{"formula": "Ga2 N7 Sc3 Y2", "sg": "R3m", "case": "+1.2% biaxial strain in the (0001) plane", "xc": "PBEsol", "theoretical smallest direct gap [eV]": 1.092}
{"formula": "Cu2InBTe4", "sg": "I-4", "xc": "HSE06", "theoretical smallest direct gap [eV]": 1.656}
{"formula": "C20H28I2O4", "sg": "P21/c", "xc": "HSE06+D3(BJ)", "theoretical smallest direct gap [eV]": 4.725, "shear modulus (Hill average) [GPa]": 4.49, "Young's modulus (Hill average) [GPa]": 11.47, "Poisson's ratio (Hill average)": 0.279}
{"formula": "Ge1 La1 Lu1 N2 O2", "sg": "P3m1", "xc": "MS-PBEl", "theoretical smallest direct gap [eV]": 1.803}
{"formula": "Be1 Cd2 Mg1 Te4", "sg": "P3m1", "case": "on the lattice of MgBeZn2Te4", "xc": "HLE17", "theoretical smallest direct gap [eV]": 2.251}
{"formula": "Ca1 O8 Rb2 Se2", "sg": "R-3m", "case": "-1.5% biaxial strain in the (0001) plane", "xc": "HSE06", "theoretical smallest direct gap [eV]": 6.051, "hole mass (harmonic mean over directions) [m_e]": 5.850, "energy relative to the unstrained cell [meV/atom]": 2.366, "mean in-plane stress, positive in tension [GPa]": -1.394}
{"formula": "As1 B2 In2 N3", "sg": "Imm2", "xc": "HSE06", "theoretical smallest direct gap [eV]": 0.701}
{"formula": "CaMgO2", "sg": "Pmmn", "xc": "HSEsol", "theoretical smallest direct gap [eV]": 5.807, "hole mass (harmonic mean over directions) [m_e]": 0.889}
{"formula": "LiNbO3-type ZnSnO3", "sg": "R3c", "xc": "r2SCAN0", "theoretical smallest direct gap [eV]": 4.520, "lab value": "band gap 3.4 eV"}
{"formula": "C5H10N2O6", "sg": "P21", "case": "at 2 GPa", "xc": "HSE06+D3(BJ)", "theoretical smallest direct gap [eV]": 6.537}
{"formula": "Ga3Al4P6As", "sg": "R3m", "case": "+2.4% biaxial strain in the (0001) plane", "xc": "GW (G0W0 from r2SCAN)", "theoretical smallest direct gap [eV]": 2.329}
{"formula": "SnCdO2", "sg": "P21/m", "xc": "r2SCAN+D3(BJ)", "theoretical smallest direct gap [eV]": 1.277}
{"formula": "Ruddlesden-Popper Sr2TiO4", "xc": "WC", "theoretical smallest direct gap [eV]": 2.143}
{"formula": "As3 Bi1 Se6", "sg": "P21/m", "case": "+1.5% biaxial strain in the (001) plane", "xc": "GW (G0W0 from r2SCAN)", "theoretical smallest direct gap [eV]": 1.144}
{"formula": "BaLa2MgS5", "sg": "I4/mcm", "case": "+2% uniaxial strain along [110]", "xc": "SCAN0", "theoretical smallest direct gap [eV]": 3.273}
{"formula": "C6H14N8NiO2", "sg": "P21/c", "xc": "LDA", "theoretical smallest direct gap [eV]": 1.210}
{"formula": "Au1 Cu1 O1", "sg": "P21/m", "case": "+1% biaxial strain in the (100) plane, other dimensions held", "xc": "HSE06", "theoretical smallest direct gap [eV]": 1.452}
{"formula": "CsLiZrF6", "sg": "P312", "case": "-1.5% biaxial strain in the (0001) plane", "xc": "GW (G0W0 from r2SCAN)", "theoretical smallest direct gap [eV]": 10.73}
{"formula": "C4 Hf1 Si2 Zr1", "sg": "P3m1", "case": "+3% biaxial strain in the (0001) plane", "xc": "ωB97X", "theoretical smallest direct gap [eV]": 6.302, "median energy of the optical transitions [eV]": 10.41}
{"formula": "KCO2H", "sg": "Cmcm", "case": "+2% biaxial strain in the (100) plane, other dimensions held", "xc": "r2SCANh", "theoretical smallest direct gap [eV]": 5.816, "median energy of the optical transitions [eV]": 14.22}
{"formula": "Al1 Ga2 In2 Sb5", "sg": "C2221", "case": "+1% biaxial strain in the (001) plane, other dimensions held", "xc": "SCAN0", "theoretical smallest direct gap [eV]": 1.024}
{"formula": "Li1 Rb1 S2 Zn1", "sg": "I-4m2", "xc": "HSE06", "theoretical smallest direct gap [eV]": 3.656}
{"formula": "Cs2Hg2Br2I3Cl", "sg": "Pm", "xc": "GW (G0W0 from HSE06)", "theoretical smallest direct gap [eV]": 4.394}
{"formula": "C18H12IN3O3", "sg": "P-1", "xc": "GW (G0W0 from r2SCAN)", "theoretical smallest direct gap [eV]": 4.159}
{"formula": "Ag1 As1 Ba1 S4", "sg": "I-4", "xc": "r2SCANh", "theoretical smallest direct gap [eV]": 2.903}
{"formula": "As2 Ba3 O1 Zn1", "sg": "P4/mmm", "case": "at 1 GPa", "xc": "HSE06", "theoretical smallest direct gap [eV]": 1.060, "median energy of the optical transitions [eV]": 5.012}
{"formula": "H6 Pd1 Rb2", "sg": "Fm-3m", "case": "-1% biaxial strain in the (001) plane", "xc": "HSE06", "theoretical smallest direct gap [eV]": 4.508, "energy relative to the unstrained cell [meV/atom]": 0.287, "mean in-plane stress, positive in tension [GPa]": -0.264}
{"formula": "ordered BiSe1.75S0.25", "sg": "Cm", "case": "-2.4% uniaxial strain along [010]", "xc": "optB88-vdW", "theoretical smallest direct gap [eV]": 0.759}
{"formula": "Pd1 S1 Sr1", "sg": "I41md", "xc": "PBEsol", "remark": "doubtful: the gap is so narrow that the bands may be crossed or inverted", "theoretical smallest direct gap [eV]": 0.215}
{"formula": "TiSHCl", "sg": "R3m", "case": "-0.8% biaxial strain in the (0001) plane", "xc": "HSE06+D3", "theoretical smallest direct gap [eV]": 2.409, "hole mass (harmonic mean over directions) [m_e]": 0.896, "energy relative to the unstrained cell [meV/atom]": 1.829, "mean in-plane stress, positive in tension [GPa]": -2.067}
{"formula": "Mg1 O6 Sc2 Si1", "sg": "R-3", "xc": "HSE06", "theoretical smallest direct gap [eV]": 6.673, "shear modulus (Hill average) [GPa]": 100.3, "Young's modulus (Hill average) [GPa]": 248.4, "elastic constant C11 [GPa]": 355.3, "elastic constant C12 [GPa]": 132.0, "elastic constant C13 [GPa]": 51.48}
{"formula": "Bi2 O6 Pb1 Sr1", "sg": "R3", "xc": "PBEsol", "theoretical smallest direct gap [eV]": 1.888}